At the r2SCAN level, vacancy-mediated migration of Au in RuTi [Pm-3m] (replacing titanium, with a titanium-site vacancy as its partner) shows a Bader charge on Au at the saddle point of -0.79 e, an Au magnetic moment at the saddle point of 0 μ_B, a relaxation volume at the saddle point of 1.9 Å³, a minimum Au-Ru distance at the transition state of 2.73 Å and a minimum Au-Ti distance at the transition state of 2.94 Å.

According to r2SCAN, Au interstitial in a-TiB2 (initially placed in the largest voids and relaxed, averaged over sites) (remark: a learned potential made the glass) has a Q_B(Au), relaxed site of -0.65 e, a V_B(Au), relaxed site of 18.6 Å³, a μ(Au) at the equilibrium site of 0 μ_B and a nearest-neighbor distance of Au in the relaxed structure of 2.22 Å.

According to r2SCAN, interstitial Au diffusion in niobium diboride [P6/mmm] has a Bader charge on Au at the saddle point of -0.66 e, an Au magnetic moment at the saddle point of 0 μ_B, a relaxation volume at the saddle point of 30.5 Å³, a minimum Au-B distance at the transition state of 2.32 Å and a minimum Au-Nb distance at the transition state of 2.54 Å.

At the r2SCAN level, an extra Au atom in amorphous Ru70Ta30 (relaxed from the largest voids, mean over sites) (remark: a learned potential made the glass) shows an Au Bader charge in the transition state for the lowest-barrier migration hop of -0.88 e, a Bader volume of Au at the saddle point of the lowest-barrier hop of 19.1 Å³, a local magnetic moment of Au at the transition state of the lowest-barrier jump of 0 μ_B and a distance from Au to its nearest atom at the easiest hop's saddle of 2.56 Å.

At the r2SCAN level, interstitial Au diffusion in iridium monosilicide [Pnma] (lattice constants ordered as b < a < c) shows a Bader charge on Au at the saddle point of -1.37 e, an Au magnetic moment at the saddle point of 0 μ_B, a relaxation volume at the saddle point of 24.0 Å³, a minimum Au-Si distance at the transition state of 2.30 Å and a minimum Au-Ir distance at the transition state of 2.62 Å.

At the r2SCAN level, an interstitial Au in OSG (SiCOH) (a quarter of bridging linkages CH2) (q = +3, average of the lowest-energy sites of the cells) (remark: the glass is a bond-switching model) shows a Q_B(Au) of 0.24 e and a M_tot of 0.0 μ_B.